Simulation summary

At the rev-vdW-DF2 level, the dissociation of adsorbed Si₃H₈ into adsorbed SiH₃SiH₂SiH₂ and H on PF₃-precovered Ni/Si-terminated NiSi(111) (2.6 PF₃/nm²) (A = 1.16 nm²) (remark: this method missed its lab check on clean surfaces' barriers; an adsorbed state may be short-lived) shows an activation barrier from the adsorbed reactant of 0.24 eV.
At the rev-vdW-DF2 level, the reaction Ru(Me-amd)2(CO)2* → Ru(Me-amd)2(CO)* + CO* on Al-terminated RuAl(100) precovered with 2.5 CH3 per nm² (1.61 nm² cell, Me-amd: N,N'-dimethylacetamidinate) (remark: this method missed its lab check on clean surfaces' barriers; the barrier may be far too high, as the path may not begin at the reactant's lowest pose; the saddle has no imaginary mode on a rigid slab; DFT didn't follow the whole path) shows an activation barrier from the adsorbed reactant of 1.18 eV and an energy of the transition state less that on the clean surface, both relative to the gas of -0.33 eV.